Computed values

## orthorhombic magnesium silicon nitride
PBEsol results
mass density: 3.13 g/cc
signed distance to the hull of all other phases (positive above): -204 meV/atom
expt.: density = 3140 kg/m³ (ceramic, 300 K)

## InLi5Sn (R3m, no. 160)
r2SCAN+rVV10 results
mass density: 3.53 g/cc
signed distance to the hull of all other phases (positive above): 2 meV/atom
cohesive energy: 2.42 eV per atom
Fermi-level density of states: 0.22 per eV per atom

## B4Ba5F2O10 (C2/c, no. 15)
r2SCAN results
mass density: 4.87 g/cc
signed distance to the hull of all other phases (positive above): 0 meV/atom
cohesive energy: 6.26 eV per atom

## CuNbO3 (C2/m, no. 12)
r2SCAN results
mass density: 4.93 g/cc
signed distance to the hull of all other phases (positive above): 32 meV/atom
cohesive energy: 5.91 eV per atom

## silver tetraiodomercurate (P-42m, no. 111)
r2SCAN+rVV10 results
mass density: 5.98 g/cc
signed distance to the hull of all other phases (positive above): 9 meV/atom
cohesive energy: 2.13 eV per atom
expt.: Ag2HgI4 (I-4): density = 6.02 g/cm³

## alpha-manganese(II,III) oxide
r2SCAN+U results
mass density: 4.80 g/cc
signed distance to the hull of all other phases (positive above): -57 meV/atom
expt.: density = 4.82 g/cm³

## Bi5MnNd3 (P6_3/mcm, no. 193)
r2SCAN+rVV10 results
mass density: 9.86 g/cc
signed distance to the hull of all other phases (positive above): 76 meV/atom
Fermi-level density of states: 0.37 per eV per atom

## IrZr (Cmcm, no. 63)
r2SCAN results
mass density: 12.86 g/cc
signed distance to the hull of all other phases (positive above): -124 meV/atom
cohesive energy: 7.38 eV per atom
Fermi-level density of states: 0.33 per eV per atom